GGA-PBEsol run on TlIO3 (space group R3m), neutral I-on-Tl antisite, 45-atom cell finished: total spin magnetic moment of the cell = 2 μ_B, highest spin magnetic moment among all atomic sites = 1.126 μ_B
r2SCAN+rVV10 run on NiBaSe₂O₈ (space group R3̄), N replacing O (3-fold site), 1 of 32 replaced finished: total spin magnetic moment of the cell = 9 μ_B, highest spin magnetic moment among all atomic sites = 1.757 μ_B
r²SCAN run on RbSbS2 (space group P-1), neutral Rb vacancy (site 1 of 2), 32-atom cell finished: total spin magnetic moment of the cell = 1 μ_B, highest spin magnetic moment among all atomic sites = 0.195 μ_B
r²SCAN run on Ag2HgGeS3Te (space group Cm), Bi substituting for Te, 1 in 4 finished: total spin magnetic moment of the cell = 1 μ_B, highest spin magnetic moment among all atomic sites = 0.278 μ_B
LDA run on Bi₃SbSTe₅ (space group Cm), neutral vacant Bi site (site 2 of 3), periodic cell with 30 atoms (remark: doubtful: the moment doesn't fit the electron count, so bands are partly filled on this k-mesh) finished: total spin magnetic moment of the cell = 0.720 μ_B, highest spin magnetic moment among all atomic sites = 0.179 μ_B
r²SCAN run on ordered K₀.₅Na₀.₅AlSi (space group P4mm), neutral vacant Al site, periodic cell with 48 atoms (remark: doubtful: the moment doesn't fit the electron count, so bands are partly filled on this k-mesh) finished: total spin magnetic moment of the cell = 0.505 μ_B, highest spin magnetic moment among all atomic sites = 0.052 μ_B
AM05 run on Al₄CN₂O (space group I4̄2m), neutral N-on-C antisite, periodic cell with 40 atoms (remark: doubtful) finished: total spin magnetic moment of the cell = 0.397 μ_B, highest spin magnetic moment among all atomic sites = 0.003 μ_B
GGA-PBEsol run on tungsten tetrachloride (space group C2/m), neutral vacant W site, periodic cell with 40 atoms finished: total spin magnetic moment of the cell = 0.000 μ_B, highest spin magnetic moment among all atomic sites = 0.000 μ_B
GGA-PBEsol run on Zr-Ru-Fe compound Zr₃RuFe₂ (space group P4/mmm), neutral vacant Zr site (14-fold site), periodic cell with 24 atoms finished: total spin magnetic moment of the cell = 0.000 μ_B, highest spin magnetic moment among all atomic sites = 0.000 μ_B
vdW-DF-cx run on Mg₅MnS₆ (magnesium manganese sulfide) (space group C2/m), Bi replacing Mn, 1 of 4 replaced (remark: doubtful) finished: total spin magnetic moment of the cell = 14 μ_B
GGA-PBEsol run on Sr₂OsH₆ (strontium osmium hydride) (space group Fm3̄m), neutral vacant Sr site, periodic cell with 72 atoms finished: total spin magnetic moment of the cell = 2 μ_B, highest spin magnetic moment among all atomic sites = 0.192 μ_B
r2SCAN+rVV10 run on Al₄TiO₈ (aluminum titanium oxide) (space group C2/m), Zn replacing Al (4-fold site), 1 of 12 replaced finished: total spin magnetic moment of the cell = 1 μ_B, highest spin magnetic moment among all atomic sites = 0.205 μ_B
LDA run on Al₆GaBN₈ (space group F4̄3m), neutral interstitial Li, periodic cell with 32 atoms (remark: doubtful) finished: total spin magnetic moment of the cell = 0.207 μ_B, highest spin magnetic moment among all atomic sites = 0.026 μ_B
r²SCAN run on rhombohedral perovskite lanthanum aluminum oxide, Ti replacing La, 1 of 8 replaced finished: total spin magnetic moment of the cell = 1 μ_B
r²SCAN run on SrLa₂SnO₆ (strontium lanthanum tin oxide) (space group P2₁/c), Al replacing Sn, 1 of 4 replaced finished: total spin magnetic moment of the cell = 1 μ_B, highest spin magnetic moment among all atomic sites = 0.284 μ_B
AM05 run on ZnN₆ (zinc nitride) (space group C2), F replacing N (site 4 of 8), 8.33% F doping finished: total spin magnetic moment of the cell = 2 μ_B, highest spin magnetic moment among all atomic sites = 0.925 μ_B
r2SCAN+SOC run on europium hydride bromide (space group P4/nmm), Na replacing Eu, 25% Na doping finished: total spin magnetic moment of the cell = 19.94 μ_B, highest spin magnetic moment among all atomic sites = 6.359 μ_B, magnitude of the largest atomic orbital magnetic moment = 0.547 μ_B
r²SCAN run on zircon-type gadolinium vanadate, As replacing O, 1 of 24 replaced finished: total spin magnetic moment of the cell = 43 μ_B, highest spin magnetic moment among all atomic sites = 6.937 μ_B
GGA-PBEsol run on RbKAuP (space group Amm2), C substituting for P (4-fold site), 1 in 8 finished: total spin magnetic moment of the cell = 1 μ_B, highest spin magnetic moment among all atomic sites = 0.271 μ_B
DD-r2SCANH run on Cd5Zn5S8Se2 (space group Cm), Bi substituting for Se (site 2 of 2), 1 in 4 (remark: doubtful) finished: total spin magnetic moment of the cell = 0.000 μ_B, highest spin magnetic moment among all atomic sites = 0.000 μ_B
r²SCAN run on NaCrSi2O6 (space group C2/c), neutral Na-on-Cr antisite, 40-atom cell finished: total spin magnetic moment of the cell = 7 μ_B, highest spin magnetic moment among all atomic sites = 2.252 μ_B
PBE0-1/3 run on cesium tribromide (space group R3̄m), Se replacing Br (2-fold site), 1 of 24 replaced finished: total spin magnetic moment of the cell = 1 μ_B, highest spin magnetic moment among all atomic sites = 0.509 μ_B
LDA run on Cd4Se3Te (space group Pm), neutral Te-on-Cd antisite (site 3 of 4), 32-atom cell (remark: doubtful: the moment doesn't fit the electron count, so bands are partly filled on this k-mesh) finished: total spin magnetic moment of the cell = 1.341 μ_B, highest spin magnetic moment among all atomic sites = 0.288 μ_B
TASK run on Mn₄SnO₈ (manganese tin oxide) (space group C2/m), P replacing O (site 2 of 3), 1 of 16 replaced (remark: not the ground state) finished: total spin magnetic moment of the cell = 33 μ_B, highest spin magnetic moment among all atomic sites = 4.637 μ_B